crystal, space group, system, method, result
Zr2Ti2VC5, R-3m, "Si substituting for C (next to 3 Ti and 3 Zr), 1 in 20", PBEsol, substitutional energy 2.80 eV
NbNO, C2/m, -, PBEsol, ΔHf -1.84 eV per atom
Al3B2P3As2, R3m, "neutral As_Al (next to 3 As and 1 P), 70-atom simulation cell", HSE06, calculated HOMO-LUMO gap 0.838 eV
Ce3AlN, Pm-3m, "Pb substituting for Al, 1 in 7", r2SCAN, mean density of states in a window of roughly ±0.4 eV centred on EF 1.433 states/eV per atom; spin polarization P close to the Fermi level 55.68 %; total magnetization of the cell 20.01 μ_B; maximum local spin moment 0.820 μ_B